Simulation summary

HSEsol+SOC predicts that the (100) face of In2Ga3P5 (space group I-4m2, No. 119) (film 5.9 angstroms in thickness) has a calculated Eg (direct) of 1.402 eV. Measurements on Ga0.6In0.4P (alloy, F-43m) find an optical gap of 1.85 eV (continuous film 3-3.5 nm thick on GaP(111), ion-implanted and annealed, light absorption edge extrapolation).

hybrid DFT (HSE06) predicts that the (010) face of InSb2Se (space group P-1, No. 2) (film 13.9 angstroms in thickness) has a calculated Eg (direct) of 1.317 eV.

hybrid DFT (HSE06) gives the (11-20) face of CsO3Br (space group R3m, No. 160) (film 16.1 angstroms in thickness) a calculated Eg (direct) of 6.035 eV.

HSE12 gives the (001) face of Sc3InN4 (space group Pmmn, No. 59) (film 12.7 angstroms in thickness) a calculated Eg (direct) of 0.994 eV.

hybrid DFT (HSE06) predicts that the (010) face of Ga2AlNAs2 (space group Cm, No. 8) (film 7.5 angstroms in thickness) has a calculated Eg (direct) of 2.096 eV.

DFT (PBEsol) predicts that the (010) face of distrontium cerium oxide (space group Pbam, No. 55) (film 5.1 angstroms in thickness) has a calculated Eg (direct) of 2.401 eV.

HISS gives Ac2S2Te (space group P-3m1, No. 164) a calculated Eg (direct) of 3.658 eV.

hybrid DFT (HSE06) predicts that the (100) surface of HfZrSn2S8 (space group I-4m2) (4.2 Å film) has a calculated Eg (direct) of 2.421 eV.

HSE06+D3(BJ) predicts that Hf3Ti2S10 (space group C2/m, No. 12) has a calculated Eg (direct) of 1.264 eV.

hybrid DFT (HSE06) predicts that TlAsSe3 (space group P21, No. 4) has a calculated Eg (direct) of 1.591 eV and a harmonic mean of the directional hole effective masses of 0.610 m0.

HSE03+SOC gives the (001) surface of orthorhombic CsO4I (space group Pnma) (21.6 Å film) a calculated Eg (direct) of 4.558 eV.

HISS predicts that CaMgS2 (space group Cmcm, No. 63) has a calculated Eg (direct) of 4.666 eV.

HSE06+D3 predicts that Mg3Sn5O8 (space group Cmm2, No. 35) has a calculated Eg (direct) of 1.402 eV.

DFT (PBEsol) predicts that K2NaTiOF5 (space group I4mm, No. 107) has a calculated Eg (direct) of 4.198 eV.

hybrid DFT (HSE06) gives K5HBr4 (space group I4/mmm) a calculated Eg (direct) of 4.691 eV.

HISS+SOC gives the (110) surface of CsKSiH6 (space group F-43m) (8.6 Å film) a calculated Eg (direct) of 3.595 eV.

DFT (r2SCAN) predicts that CsAlSe2 (space group C2/c, No. 15) has a calculated Eg (direct) of 3.415 eV.

HISS gives the (010) surface of Pb3SeTe2 (space group C2/c) (13.4 Å film) a calculated Eg (direct) of 1.571 eV.

hybrid DFT (HSE06) predicts that a thin (100)-oriented layer of Ba2MgF6 (about 8 Å thick, orientation given in the ordered crystal's axes, with hydrogen in place of the outermost fluorine) has a calculated Eg (direct) of 4.428 eV.

hybrid DFT (HSE06) predicts that the (010) face of RbAgH2Br4 (space group I222, No. 23) (film 12.1 angstroms in thickness) has a calculated Eg (direct) of 4.413 eV.

N12 gives the (111) face of cadmium(II) oxide (space group Pm-3n, No. 223) (film 5.4 angstroms in thickness) a calculated Eg (direct) of 1.450 eV. In the lab, bulk CdO (phase not stated) shows a smallest direct gap of 2.28 eV (100 K, thermoreflectance).

HISS+SOC gives the (11-20) surface of Ga3AlPAs3 (space group P3m1) (7.9 Å film) a calculated Eg (direct) of 2.607 eV.

SOGGA gives the (100) face of BeAg2SnTe4 (space group I-42m, No. 121) (film 6.1 angstroms in thickness) a calculated Eg (direct) of 0.756 eV.

HSE06+D3 gives a sheet of In2Ga2S3Se (space group Cm) (1 layer) a calculated Eg (direct) of 2.901 eV.

HSE12 predicts that Sc2InAlN4 (space group P4/mmm, No. 123) has a calculated Eg (direct) of 2.388 eV.

hybrid DFT (HSE06) predicts that the (010) face of In2ZrTe3 (space group C2/m, No. 12) (film 12.8 angstroms in thickness) has a calculated Eg (direct) of 0.748 eV.

DFT (PBEsol) predicts that the (11-20) face of CaAlAsO (space group P63mc, No. 186) (film 7.8 angstroms in thickness) has a calculated Eg (direct) of 2.271 eV.

DFT (PBEsol) predicts that TlIn4I5 (space group Immm) has a calculated Eg (direct) of 0.941 eV.

HISS gives the (010) face of Ag2HgSnS3Te (space group Cm, No. 8) (film 8.2 angstroms in thickness) a calculated Eg (direct) of 2.543 eV.

sX-LDA predicts that an atomically thin sheet of Al2Si2P3Br3 (space group P31m, No. 157) (3 ML) has a calculated Eg (direct) of 2.611 eV.

hybrid DFT (HSE06) gives the (110) surface of half-Heusler VRuSb (space group F-43m) (8.4 Å film) a calculated Eg (direct) of 0.856 eV.

HSEsol gives Fr2Tl3I5 (space group C2/m, No. 12) a calculated Eg (direct) of 3.564 eV.